Simulation summary

Within GGA-PBE, Al3 O6 Sc1 (space group Pm) (remark: doubtful) is found to have a hole effective mass mh* harmonically averaged over directions of 2.538 mₑ.
Pd3 Sb4 V2 (space group P6_3/mmc) was studied in GGA-PBE, where its total magnetic moment per atom equals 0.07 μB/atom.
Within GGA-PBEsol, InGa2AsSb2 (space group Cm) (+1.6% uniaxial strain along [100]) is found to have a unit cell dimension a of 14.56 Å, a unit cell dimension b of 4.307 Å, a unit cell dimension c of 12.15 Å, a volumetric mass density of 5.530 g/cc, an average nearest-neighbor distance ⟨dNN⟩ of 2.573 Å and a distance from antimony to the closest atom in its first coordination shell of 2.620 Å.
Within GGA-PBEsol, Al4 Co1 Cu1 Ni2 (space group Pmmm) is found to have a formation energy per atom of -0.54 eV/atom.
Pb1 Te3 Tl4 (space group I4/mcm) (+2.25% biaxial strain in the (001) plane) was studied in PET-MAD-S 1.6 (machine-learned potential), where its strain energy equals 5.261 meV per atom and its average of the two in-plane principal stresses (tension taken as positive) equals 1.087 GPa.
Ga2NP (space group Cm) was studied in PBEsol+D3, where its average volume per atom equals 15.4 Å³ per atom.
Within rev-vdW-DF2, MgInNH2 (space group P-6m2) is found to have a volumetric mass density of 2.729 g/cc, an average nearest-neighbor distance ⟨dNN⟩ of 2.182 Å, a unit cell dimension a of 3.447 Å, a unit cell dimension c of 9.175 Å and an average distance from the Mg site to its 6 nearest neighbors of 2.309 Å.
Al1 B3 N4 (space group Pmm2) was studied in PBE+D3(BJ), where its average volume per atom equals 10.3 Å³ per atom.
Within rev-vdW-DF2, C1 Pb2 Si1 (space group Pmm2) (-2.4% uniaxial strain along [001]) is found to have an average DOS within approximately ±0.2 eV of the Fermi level of 0.351 states/eV per atom, a mean Fermi velocity ⟨vF⟩ of 8.757 10⁵ m/s and a uniaxial stress (tension positive) of -0.883 GPa.
Co1 Pd1 Si2 (space group P2_1/m) was studied in PET-OMat-S (machine-learned potential), where its compression modulus equals 167 GPa.
Within r2SCAN+D3(BJ), As1 Ga1 In1 N1 (space group Pm) (remark: doubtful: it includes the strain energy of another functional's geometry) is found to have a formation energy per atom of -0.15 eV/atom.
MoSeO4 (space group P2/m) (at 7.5 GPa) was studied in r²SCAN, where its average DOS within approximately ±0.4 eV of the Fermi level equals 0.278 states/eV per atom and its maximum local spin moment equals 1.363 μ_B.
C (space group Fd-3m) (-1.5% uniaxial strain along [110]) was studied in GW (G₀W₀@PBE), where its calculated minimum vertical band gap equals 7.057 eV. Experimentally, unstrained C (diamond, Fd-3m) has a smallest direct gap of 7.2 eV (298 K).
Within DFT-LDA, O8 Ti1 Zr3 (space group Pmm2) is found to have a unit cell dimension a of 3.510 Å, a unit cell dimension b of 7.019 Å, a unit cell dimension c of 5.108 Å, a volumetric mass density of 5.931 g/cc and an average nearest-neighbor distance ⟨dNN⟩ of 1.995 Å.
Within BLYP, MoSiAs (space group P4/nmm) is found to have an average volume per atom of 16.6 Å³ per atom.
Within r²SCAN, Hf1 O4 V1 (space group Pmc2_1) (+1% uniaxial strain along [001]) is found to have an average DOS within approximately ±0.4 eV of the Fermi level of 0.140 states/eV per atom, a spin polarization near EF of 98.14 % and a maximum local spin moment of 1.060 μ_B.